First-principles data

| formula | theory | remark | energy change of the surface reaction, each species adsorbed on its own [eV] |
|---|---|---|---|
| elementary step SiH2OC(CH3)(CHC(CH3)(O))* → SiHOC(CH3)(CHC(CH3)(O))* + H* over the Ir(100) slab | rev-vdW-DF2 | not checked against measurements | -1.15 |